When near-interface oxygen vacancy in a-La2O3/a-SiO2 (2.4 Å into the amorphous La2O3 from interface 1, total charge 0, reaction: the O vacancy + H2 → 2 H on its cations) is calculated with r2SCAN+rVV10 (remark: one path at one site in one model; the start was held apart, and is no minimum; a lower spin state wasn't relaxed; not checked against measurements), the energy of the initial state relative to the neutral site alone and H2 in the gas is 0.04 eV. When near-interface oxygen vacancy in a-ZrO2/a-Al2O3 (5.4 Å into the amorphous ZrO2 from interface 1, total charge 0, reaction: the O vacancy + H2 → 2 H on its cations) is calculated with HISS (remark: one path at one site in one model; the start was held apart, and is no minimum; the H2 is bound to the site; not checked against measurements), the energy of the initial state relative to the neutral site alone and H2 in the gas is 0.11 eV. We ran RPBE on an O vacancy near the interface of SiO2 on Si(001) (model 3) (0.9 Å into the Si from interface 1, total charge 0, reaction: Si-Si + H2 → Si-H + H-Si) (remark: one path at one site in one model; not checked against measurements) and found that its energy of the initial state relative to the neutral site alone and H2 in the gas is 0.42 eV, its energy of the transition state relative to the neutral site alone and H2 in the gas is 1.96 eV and its energy of the final state relative to the neutral site alone and H2 in the gas is 0.19 eV. We ran r2SCAN+rVV10 on an O vacancy near the interface of monoclinic ZrO2(001) on amorphous SiO2 (0.2 Å into the monoclinic ZrO2 from interface 1, total charge 0, reaction: the O vacancy + H2 → 2 H on its cations) (remark: one path at one site in one model; not checked against measurements) and found that its energy of the initial state relative to the neutral site alone and H2 in the gas is -0.12 eV, its energy of the transition state relative to the neutral site alone and H2 in the gas is 0.51 eV and its energy of the final state relative to the neutral site alone and H2 in the gas is -1.07 eV. We ran DFT (r2SCAN) on oxygen vacancy near the HfO2/Si(001) interface (6.5 Å into the amorphous HfO2 from interface 1, the upper (001) face of Si against HfO2, total charge 0, reaction: the O vacancy + H2 → 2 H on its cations) (remark: one path at one site in one model; the start was held apart, and is no minimum; the H2 is bound to the site; not checked against measurements) and found that its energy of the initial state relative to the neutral site alone and H2 in the gas is 0.66 eV.